{"compound": "bixbyite In2O3", "system": "Y(In) defect, charge +1, spin 1/2, on the In site with 6 O at a mean 2.19 Å, about C2 symmetry, nucleus: In with 6 O at 2.16 to 2.24 Å, 2.24 Å from the atom with the most spin, mean of 2 alike", "method": "DFT-HSE06", "indium-115 quadrupole coupling constant eQV_zz/h [MHz]": 154, "asymmetry parameter η": 0.23, "net spin within the atom's Voronoi cell [electrons]": -0.004, "spin-up minus spin-down s occupation in the atom's PAW sphere [electrons]": -0.002, "spin-up minus spin-down p occupation in the atom's PAW sphere [electrons]": -0.003}